Computed values

Formula, Space group, Method, Result
Cu1 I1 O6 Tl1, No. 149, r2SCAN, nearest neighbours (I–O) 1.90 Å; nearest neighbours (Cu–O) 2.04 Å; nearest neighbours (Tl–O) 2.30 Å
Fe1 Ga1 Nb4, No. 124, r2SCAN, nearest neighbours (Fe–Fe) 2.52 Å; nearest neighbours (Ga–Ga) 2.52 Å; nearest neighbours (Nb–Fe) 2.62 Å
La2Y4Sb3N2, I4/mmm, r2SCAN+rVV10, nearest neighbours (Y–N) 2.37 Å; nearest neighbours (La–N) 2.43 Å; nearest neighbours (Y–Sb) 3.13 Å
Br8 Ge3 Mg1, No. 166, r2SCAN+rVV10, nearest neighbours (Mg–Br) 2.69 Å; nearest neighbours (Ge–Br) 2.80 Å
ordered PdIn0.2Al0.8, No. 123, r2SCAN, nearest neighbours (Pd–Al) 2.60 Å; nearest neighbours (Pd–In) 2.89 Å
Hf2 P1 Sc1, No. 63, r2SCAN, nearest neighbours (Hf–P) 2.65 Å; nearest neighbours (Sc–P) 2.76 Å
H5 Nd1 Os1, No. 63, r2SCAN, nearest neighbours (Os–H) 1.69 Å; nearest neighbours (Nd–H) 2.37 Å
B1 Fe1 Ni2, No. 62, r2SCAN, nearest neighbours (Ni–B) 2.00 Å; nearest neighbours (Fe–B) 2.10 Å
Ag1 Au5 Cu6, No. 65, r2SCAN, nearest neighbours (Cu–Au) 2.68 Å; nearest neighbours (Cu–Ag) 2.69 Å
Ir1 Pt1 Ti6, No. 200, r2SCAN, nearest neighbours (Ti–Ti) 2.50 Å; nearest neighbours (Ti–Ir) 2.80 Å; nearest neighbours (Ti–Pt) 2.81 Å
Ba1 Ge1 Pt2 Si1, No. 129, r2SCAN, nearest neighbours (Pt–Si) 2.52 Å; nearest neighbours (Pt–Ge) 2.61 Å; nearest neighbours (Ba–Ge) 3.34 Å
Cl7 Cr2 K3, No. 139, r2SCAN+U+rVV10, nearest neighbours (Cr–Cl) 2.46 Å; nearest neighbours (K–Cl) 3.06 Å